r²SCAN+rVV10 run on SrFe2As2 (I4/mmm), neutral As-on-Fe antisite, 25-atom cell, from the pure elements (remark: doubtful: it includes the strain energy of another functional's geometry) finished: E_form = -0.13 eV
vdW-DF-cx run on 6R-CaGe2 (R-3m), neutral Ca vacancy, 24-atom cell, Ca-rich (remark: doubtful: it includes the strain energy of another functional's geometry) finished: E_form = 2.77 eV